DFT results

Compound & Symmetry & Theory & Shear modulus [GPa] & Young's modulus [GPa] & Poisson ratio & Density [g/cm³] & Hydrostatic bulk modulus [GPa] & Universal anisotropy index \\
\hline
VIr3Ga2 & P4/mmm & r2SCAN & 104 & 274 & 0.32 & 15.4 & 254 & 0.78 \\